Task: estimate the GGA-PBE result for Cl2INa3 (P-3m1) (+2.4% biaxial strain in the (0001) plane, other dimensions held).
Answer: mean distance to the nearest neighbour 2.999 Å, shortest distance from Na to its first shell of neighbours 2.955 Å and longest distance from Na to its first shell of neighbours 3.209 Å

Q: What does GGA-PBE give for SnSi5C6 (P3m1) (-2.4% biaxial strain in the (0001) plane, other dimensions held)?
A: The mean distance to the nearest neighbour is 1.891 Å, the shortest distance from Si to its first shell of neighbours is 1.840 Å and the longest distance from Si to its first shell of neighbours is 1.899 Å.

Q: What does GGA-PBE give for a freestanding sheet of BiMnSbTe4 (+3.6% biaxial strain in its plane)?
A: The mean distance to the nearest neighbour is 3.010 Å, the height between the outermost atoms is 10.37 Å, the shortest distance from Bi to its first shell of neighbours is 3.071 Å and the longest distance from Bi to its first shell of neighbours is 3.338 Å.

Q: What does GGA-PBEsol give for BaO6SrZr2 (Amm2) (+4.5% shear strain between [010] and [001])?
A: The mean distance to the nearest neighbour is 2.185 Å, the shortest distance from Zr to its first shell of neighbours is 2.027 Å and the longest distance from Zr to its first shell of neighbours is 2.229 Å.

Task: estimate the GGA-PBE result for thortveitite-type As2Mg2O7 (C2/m) (+3% biaxial strain in the (010) plane, other dimensions held).
Answer: mean distance to the nearest neighbour 1.785 Å, shortest distance from O to its first shell of neighbours 1.703 Å and longest distance from O to its first shell of neighbours 1.752 Å

Task: estimate the GGA-PBE result for PbSiC2 (P3m1) (-1.5% biaxial strain in the (10-10) plane, other dimensions held).
Answer: mean distance to the nearest neighbour 1.967 Å, shortest distance from Pb to its first shell of neighbours 2.176 Å and longest distance from Pb to its first shell of neighbours 2.287 Å

Q: What does rVV10 give for CdSn5Se6 (Cmm2) (+1% uniaxial strain along [010], other dimensions held)?
A: The mean distance to the nearest neighbour is 2.900 Å, the shortest distance from Cd to its first shell of neighbours is 2.739 Å and the longest distance from Cd to its first shell of neighbours is 2.739 Å.

Task: estimate the GGA-PBEsol result for HfN6Nb2Ta3 (P3m1) (on the lattice of HfZr3Nb2N6).
Answer: mean distance to the nearest neighbour 2.229 Å and mean distance from the Ta site to its 6 nearest neighbours 2.229 Å

Task: estimate the GGA-PBE result for Co7Fe8Ni (P4/mmm) (+1% biaxial strain in the (001) plane, other dimensions held).
Answer: mean distance to the nearest neighbour 2.478 Å, shortest distance from Co to its first shell of neighbours 2.465 Å and longest distance from Co to its first shell of neighbours 2.486 Å

Q: What does rVV10 give for SbBN2 (C2/m) (+2.4% biaxial strain in the (100) plane, other dimensions held)?
A: The mean distance to the nearest neighbour is 1.643 Å, the shortest distance from Sb to its first shell of neighbours is 2.051 Å and the longest distance from Sb to its first shell of neighbours is 2.151 Å.

Task: estimate the GGA-PBE result for CuO3Ta (Cmcm).
Answer: mean distance to the nearest neighbour 1.904 Å, lattice constant b 7.530 Å and lattice constant c 5.502 Å

Task: estimate the GGA-PBE result for MnFe3 (C2/m) (+2% biaxial strain in the (001) plane, other dimensions held) (remark: doubtful).
Answer: mean distance to the nearest neighbour 2.513 Å, shortest distance from Fe to its first shell of neighbours 2.511 Å and longest distance from Fe to its first shell of neighbours 2.573 Å

Q: What does GGA-PBE give for rutile HfO2 (+3.6% biaxial strain in the (001) plane, other dimensions held)?
A: The mean distance to the nearest neighbour is 2.119 Å, the shortest distance from Hf to its first shell of neighbours is 2.119 Å and the longest distance from Hf to its first shell of neighbours is 2.185 Å.

Task: estimate the GGA-PBE result for YScGaN3 (P3m1) (+1.5% biaxial strain in the (0001) plane, other dimensions held).
Answer: mean distance to the nearest neighbour 2.287 Å, shortest distance from Sc to its first shell of neighbours 2.266 Å and longest distance from Sc to its first shell of neighbours 2.334 Å

Q: What does GGA-PBEsol give for Cl3CuLi2 (P-3m1) (on the lattice of Li2CuBr3)?
A: The mean distance to the nearest neighbour is 2.662 Å and the mean distance from the Cl site to its 6 nearest neighbours is 2.684 Å.

Task: estimate the GGA-PBE result for YP (Fm-3m) (on the lattice of YAs).
Answer: mean distance to the nearest neighbour 2.913 Å and mean distance from the P site to its 6 nearest neighbours 2.913 Å

Q: What does GGA-PBE give for TiNbO4 (I-4m2) (+3.6% biaxial strain in the (001) plane, other dimensions held)?
A: The mean distance to the nearest neighbour is 2.024 Å, the shortest distance from O to its first shell of neighbours is 2.007 Å and the longest distance from O to its first shell of neighbours is 2.081 Å.

Q: What does GGA-PBEsol give for AlAs2Ga (R3m) (-2.4% biaxial strain in the (0001) plane, other dimensions held)?
A: The mean distance to the nearest neighbour is 2.412 Å, the shortest distance from Al to its first shell of neighbours is 2.413 Å and the longest distance from Al to its first shell of neighbours is 2.437 Å.

Task: estimate the PBE+D3(BJ) result for Ga2In2Se3Te (P3m1) (+1.5% biaxial strain in the (0001) plane, other dimensions held).
Answer: mean distance to the nearest neighbour 2.620 Å, shortest distance from Te to its first shell of neighbours 2.799 Å and longest distance from Te to its first shell of neighbours 2.799 Å

Task: estimate the GGA-PBEsol result for C5Si3Ta3 (Cm) (+3% biaxial strain in the (001) plane, other dimensions held).
Answer: mean distance to the nearest neighbour 1.950 Å, shortest distance from Si to its first shell of neighbours 1.832 Å and longest distance from Si to its first shell of neighbours 2.161 Å

Q: What does GGA-PBEsol give for AgRb2Sb (Cmcm) (+1.6% biaxial strain in the (100) plane, other dimensions held)?
A: The mean distance to the nearest neighbour is 3.193 Å, the shortest distance from Ag to its first shell of neighbours is 2.684 Å and the longest distance from Ag to its first shell of neighbours is 2.684 Å.

Task: estimate the GGA-PBE result for O3PbTi (Amm2) (on the lattice of PbZrO3).
Answer: mean distance to the nearest neighbour 1.972 Å and mean distance from the Ti site to its 6 nearest neighbours 2.136 Å

Q: What does rev-vdW-DF2 give for Bi2GeSb2Te7 (P-3m1) (+3% uniaxial strain along [11-20], other dimensions held)?
A: The mean distance to the nearest neighbour is 3.060 Å, the shortest distance from Te to its first shell of neighbours is 3.014 Å and the longest distance from Te to its first shell of neighbours is 3.286 Å.

Q: What does GGA-PBE give for Ag5CuSn2 (Pmm2) (+6.75% shear strain between [010] and [100])?
A: The mean distance to the nearest neighbour is 2.879 Å, the shortest distance from Ag to its first shell of neighbours is 2.838 Å and the longest distance from Ag to its first shell of neighbours is 3.090 Å.